DFT results

| Compound | Symmetry | Functional | Result |
|---|---|---|---|
| tetragonal ThAsTe | P4/nmm | r²SCAN+rVV10 | thorium 6d occupation number per atom 2.6; thorium 5f occupation number per atom 0.6; occupied Th 5f band center relative to the Fermi level -2.33 eV; arsenic 4s occupation number per atom 1.6; occupied As 4s band center relative to the Fermi level -10.85 eV; arsenic 4p occupation number per atom 3.4 |
| orthorhombic W2Mo | Fmmm | r2SCAN | tungsten 5d occupation number per atom 4.9; occupied W 5d band center relative to the Fermi level -3.22 eV; molybdenum 4d occupation number per atom 5.2; occupied Mo 4d band center relative to the Fermi level -3.07 eV |
| orthorhombic Cu4Ge3SiO12 | Pmm2 | r²SCAN+U+rVV10 | copper 3d occupation number per atom 9.2; copper 3d band centre (filled states only, valence band top at zero) -3.14 eV; germanium 4s occupation number per atom 0.5; germanium 4s band centre (filled states only, valence band top at zero) -8.07 eV; germanium 4p occupation number per atom 1.0; germanium 4p band centre (filled states only, valence band top at zero) -5.01 eV |
| orthorhombic LiMoSb2O8 | Cmmm | r²SCAN+U | molybdenum 4d occupation number per atom 3.5; molybdenum 4d band centre (filled states only, valence band top at zero) -4.92 eV; antimony 5s occupation number per atom 0.7; antimony 5s band centre (filled states only, valence band top at zero) -9.64 eV; antimony 5p occupation number per atom 1.0; antimony 5p band centre (filled states only, valence band top at zero) -6.21 eV |
| Sr2CoB10 | Pbam | r2SCAN | cobalt 3d occupation number per atom 7.6; occupied Co 3d band center relative to the Fermi level -2.77 eV; boron 2p occupation number per atom 2.6; occupied B 2p band center relative to the Fermi level -4.22 eV |
| monoclinic Sr2ZrTaO6 | C2/m | r2SCAN | zirconium 4d occupation number per atom 2.1; occupied Zr 4d band center relative to the Fermi level -6.34 eV; tantalum 5d occupation number per atom 2.6; occupied Ta 5d band center relative to the Fermi level -6.80 eV; oxygen 2p occupation number per atom 5.1; occupied O 2p band center relative to the Fermi level -6.45 eV |
| tetragonal SrCe2S4 | I-42d | r2SCAN | cerium 5d occupation number per atom 1.7; cerium 4f occupation number per atom 1.2; cerium 4f band centre (filled states only, valence band top at zero) -0.25 eV; sulfur 3p occupation number per atom 4.8; sulfur 3p band centre (filled states only, valence band top at zero) -3.01 eV |
| trigonal K2Ga2As2O7 | P-3m1 | r2SCAN | potassium 3p occupation number per atom 6.0; potassium 3p band centre (filled states only, valence band top at zero) -11.79 eV; gallium 4s occupation number per atom 0.5; gallium 4s band centre (filled states only, valence band top at zero) -5.98 eV; gallium 4p occupation number per atom 0.8; gallium 4p band centre (filled states only, valence band top at zero) -3.43 eV |
| tetragonal V7Ga | I4/mmm | r2SCAN | vanadium 3d occupation number per atom 3.9; occupied V 3d band center relative to the Fermi level -1.56 eV; gallium 4s occupation number per atom 1.2; occupied Ga 4s band center relative to the Fermi level -7.18 eV; gallium 4p occupation number per atom 2.8; occupied Ga 4p band center relative to the Fermi level -2.84 eV |
| triclinic C14H9Cl2NO5 | P-1 | r²SCAN+rVV10 | nitrogen 2p occupation number per atom 1.8; nitrogen 2p band centre (filled states only, valence band top at zero) -7.82 eV; chlorine 3p occupation number per atom 5.0; chlorine 3p band centre (filled states only, valence band top at zero) -3.06 eV |
| AuSbSe | Pmn21 | r²SCAN+rVV10 | selenium 4p occupation number per atom 4.5; occupied Se 4p band center relative to the Fermi level -3.73 eV |
| LaNi2Cu | R-3m | r2SCAN | copper 3d occupation number per atom 9.7; occupied Cu 3d band center relative to the Fermi level -3.11 eV |
| tetragonal PmZnSbO | P4/nmm | r2SCAN | antimony 5p occupation number per atom 4.4; antimony 5p band centre (filled states only, valence band top at zero) -2.82 eV; oxygen 2p occupation number per atom 4.8; oxygen 2p band centre (filled states only, valence band top at zero) -4.63 eV |
| monoclinic Nb4Pt | C2/m | r2SCAN | niobium 4d occupation number per atom 4.2; occupied Nb 4d band center relative to the Fermi level -2.06 eV; platinum 5d occupation number per atom 8.8; occupied Pt 5d band center relative to the Fermi level -4.12 eV |
| La2AlSi | Pmc21 | r2SCAN | silicon 3p occupation number per atom 3.0; occupied Si 3p band center relative to the Fermi level -2.11 eV |
| cubic WSi | P2_13 | r2SCAN | tungsten 5d occupation number per atom 5.2; occupied W 5d band center relative to the Fermi level -3.21 eV; silicon 3p occupation number per atom 2.7; occupied Si 3p band center relative to the Fermi level -4.46 eV |
| orthorhombic Ti4C2As | Cmcm | r2SCAN | arsenic 4p occupation number per atom 3.9; occupied As 4p band center relative to the Fermi level -4.15 eV |
| monoclinic La4IrPd | P2_1/m | r2SCAN | lanthanum 5d occupation number per atom 2.2; occupied La 5d band center relative to the Fermi level -1.73 eV; lanthanum 4f occupation number per atom 0.2; occupied La 4f band center relative to the Fermi level -1.88 eV; iridium 5d occupation number per atom 7.9; occupied Ir 5d band center relative to the Fermi level -2.73 eV |
| triclinic C6H9NO7S | P-1 | r²SCAN+rVV10 | carbon 2p occupation number per atom 2.9; carbon 2p band centre (filled states only, valence band top at zero) -4.13 eV; hydrogen 1s occupation number per atom 0.5; hydrogen 1s band centre (filled states only, valence band top at zero) -6.13 eV; oxygen 2p occupation number per atom 4.8; oxygen 2p band centre (filled states only, valence band top at zero) -3.28 eV |
| ZrTiCu2 | P4/mmm | r2SCAN | zirconium 4d occupation number per atom 3.3; occupied Zr 4d band center relative to the Fermi level -1.86 eV; titanium 3d occupation number per atom 3.0; occupied Ti 3d band center relative to the Fermi level -1.79 eV; copper 3d occupation number per atom 9.6; occupied Cu 3d band center relative to the Fermi level -3.43 eV |
| tetragonal Ag4Zn4Ga | I4/mmm | r2SCAN | gallium 4p occupation number per atom 2.9; occupied Ga 4p band center relative to the Fermi level -3.72 eV |
| tetragonal HfPdAs2 | P4/nmm | r2SCAN | hafnium 5d occupation number per atom 3.0; occupied Hf 5d band center relative to the Fermi level -3.30 eV; palladium 4d occupation number per atom 9.3; occupied Pd 4d band center relative to the Fermi level -3.18 eV; arsenic 4s occupation number per atom 1.6; occupied As 4s band center relative to the Fermi level -11.56 eV |
| tetragonal Sr2Ir3AuSn4 | P-4m2 | r2SCAN | iridium 5d occupation number per atom 8.3; occupied Ir 5d band center relative to the Fermi level -2.35 eV; gold 5d occupation number per atom 9.7; occupied Au 5d band center relative to the Fermi level -5.24 eV; tin 5s occupation number per atom 1.5; occupied Sn 5s band center relative to the Fermi level -7.88 eV |
| tetragonal Cr3Rh4Ge | I4/mmm | r2SCAN | germanium 4p occupation number per atom 2.8; occupied Ge 4p band center relative to the Fermi level -4.40 eV |
| tetragonal La4Pt3Ga16 | P4/mmm | r2SCAN | gallium 4s occupation number per atom 1.1; occupied Ga 4s band center relative to the Fermi level -6.43 eV; gallium 4p occupation number per atom 1.9; occupied Ga 4p band center relative to the Fermi level -3.38 eV |
| rhombohedral Ag6(PF6)F6 | R-3 | r2SCAN | silver 4d occupation number per atom 9.8; occupied Ag 4d band center relative to the Fermi level -1.50 eV; phosphorus 3p occupation number per atom 0.8; occupied P 3p band center relative to the Fermi level -9.01 eV; fluorine 2p occupation number per atom 5.6; occupied F 2p band center relative to the Fermi level -4.89 eV |
| orthorhombic Pb2MnPaS5 | Cmc2_1 | r2SCAN | lead 6s occupation number per atom 1.9; lead 6s band centre (filled states only, valence band top at zero) -8.45 eV; lead 6p occupation number per atom 1.4; manganese 3d occupation number per atom 5.3; manganese 3d band centre (filled states only, valence band top at zero) -3.75 eV; protactinium 6d occupation number per atom 2.4 |
| Rb3Tl3ZnF8 | R-3m | r2SCAN | zinc 3d occupation number per atom 10; zinc 3d band centre (filled states only, valence band top at zero) -3.11 eV; fluorine 2p occupation number per atom 5.7; fluorine 2p band centre (filled states only, valence band top at zero) -2.13 eV |
| cubic RhIrGa2 | Fm-3m | r2SCAN | gallium 4p occupation number per atom 2.1; occupied Ga 4p band center relative to the Fermi level -5.35 eV |
| monoclinic Y2AgAu6 | C2/m | r2SCAN | yttrium 4d occupation number per atom 2.3; occupied Y 4d band center relative to the Fermi level -3.06 eV; silver 4d occupation number per atom 9.9; occupied Ag 4d band center relative to the Fermi level -4.39 eV; gold 5d occupation number per atom 9.7; occupied Au 5d band center relative to the Fermi level -4.59 eV |
| monoclinic Ca2LaRhO6 | P2_1/c | r2SCAN | oxygen 2p occupation number per atom 4.9; occupied O 2p band center relative to the Fermi level -2.65 eV |
| cubic ScCuZn2 | Fm-3m | r2SCAN | scandium 3d occupation number per atom 2.5; occupied Sc 3d band center relative to the Fermi level -1.92 eV; copper 3d occupation number per atom 9.8; occupied Cu 3d band center relative to the Fermi level -3.08 eV; zinc 3d occupation number per atom 9.9; occupied Zn 3d band center relative to the Fermi level -7.54 eV |